rigid-ion Morse (force field) predicts that SnSi3O8 [Pmmm] has a volume of 9.2 Å³/atom.
PET-OMat-S (machine-learned potential) predicts that hexagonal ordered W₀.₅Mo₀.₅Sb [P6̄m2, No. 187] has a volume of 20.1 Å³/atom.
GGA-PBE gives monoclinic ordered Hf₀.₅Ti₀.₅GeSi [C2, No. 5] a volume of 16.2 Å³/atom.
r²SCAN gives hexagonal HfMoN₂ [P6̄m2, No. 187] a volume of 12.6 Å³/atom.